DFT results

Rb3BeF5 in I4/mcm, #140 by DFT-r2SCAN => volume 17.3 Å³ per atom